Calculated properties

intermetallic ZrPt$_4$Pd in Cmcm, (010) slab, 17.8 Å thick layer / DFT-HSE06 / density of states N(E) averaged over approximately E$_F$ ± 0.2 eV 0.494 states/eV per atom
intermetallic Y$_2$Zn$_2$Al in P4/mbm, (100) slab, 6.9 Å thick layer / HSE12 / density of states N(E) averaged over approximately E$_F$ ± 0.2 eV 0.603 states/eV per atom
Ba3MnN3 in P63/m, (0001) surface, 5.4 Å film / r2SCAN+rVV10 / density of states N(E) averaged over approximately E$_F$ ± 0.2 eV 0.495 states/eV per atom / spin polarization around the Fermi energy 97.25 % / maximum local spin moment 0.457 Bohr magnetons
MnPdTe$_2$ (manganese palladium telluride) in R3m, atomically thin sheet, 2 monolayers / rVV10 / density of states N(E) averaged over approximately E$_F$ ± 0.2 eV 0.492 states/eV per atom / spin polarization around the Fermi energy 34.76 % / maximum local spin moment 3.730 Bohr magnetons